{"formula": "bismuth oxysulphide (Bi₂O₂S)", "sg": "I4/mmm", "case": "neutral bismuth vacancy, 25 atoms per supercell", "xc": "GGA-PBEsol", "remark": "doubtful: the moment doesn't fit the electron count, so bands are partly filled on this k-mesh", "net spin moment of the cell [μB]": 0.564, "largest spin moment on one atom [μB]": 0.061}